DFT results

[MS2] B2 Co1 Fe1 (Pmn21): magnetic moment per atom = 0.26 μB/atom
[PBE] Co1 Fe1 Ni2 (Pmm2), under uniaxial strain of -1% in the [001] direction: magnetic moment per atom = 1.42 μB/atom
[PBE] Mn3 Ni12 Pt8 Si6 (Fm-3m): magnetic moment per atom = 0.47 μB/atom
[WC] rutile CrO2 (P42/mnm): magnetic moment per atom = 0.67 μB/atom; vs experiment: saturation moment per atom 0.67 μB (rutile, 0 K)
[PBEsol] Fe1 La2 O6 Si1 (P4/mmm): magnetic moment per atom = 0.27 μB/atom
[revPBE] Ni2PdSn (F-43m), on the lattice of Ni2CuSn: magnetic moment per atom = 0.00 μB/atom
[PBEsol] Au1 Co1 Fe1 Pd1 (Pmmm), +1.5% shear, axes [001] and [100]: magnetic moment per atom = 1.27 μB/atom
[PBEsol] Fe6 Ru1 (C2/m): magnetic moment per atom = 2.01 μB/atom
[LDA] Co1 Li2 Se2 (P-4m2) (remark: not the ground state): magnetic moment per atom = 0.45 μB/atom
[r2SCAN] Ba3 Ca1 Cr4 O12 (P1): magnetic moment per atom = 0.40 μB/atom
[HSEsol] Co1 Mg1 O6 Ti2 (R3), under uniaxial strain of +3.6% in the [1-100] direction: magnetic moment per atom = 0.30 μB/atom
[PBE] O6 Ru1 Sr2 Ti1 (I4/m), (001) biaxial strain, ε = +1.6%: magnetic moment per atom = 0.20 μB/atom